1. bare Mo(110) surface relative to amorphous SiO2 with 4.1 OH nm⁻², initial uptake of tricarbonyl(cycloheptatriene)molybdenum after the inhibitor butanal (100 Pa; a layer with a one-molecule gap in each cell wherever it stays), precursor gas at 10 Pa: transition-state theory on optB88-vdW//r²SCAN+rVV10 (no better than guessing on published processes) (remark: r2SCAN+rVV10 missed its lab check on sticking probabilities; first steps on ideal surfaces, not a film's selectivity; one patch of a glass that a learned potential made; the limits are for a further step that takes 1 s or no time; the slab has a lower form; this approach missed its lab check on selectivity; uptake on Mo(110) is rough; uptake on SiO2 may be too low) lower limit of log10 r_uptake(Mo(110)) − log10 r_uptake(SiO2) at 150 °C -33.7, lower limit of log10 r_uptake(Mo(110)) − log10 r_uptake(SiO2) at 250 °C -26.0, lower limit of log10 r_uptake(Mo(110)) − log10 r_uptake(SiO2) at 350 °C -22.3, upper estimate of log10 of the uptake rate on Mo(110) relative to SiO2 at 150 °C -29.9, upper estimate of log10 of the uptake rate on Mo(110) relative to SiO2 at 250 °C -22.4, upper estimate of log10 of the uptake rate on Mo(110) relative to SiO2 at 350 °C -17.2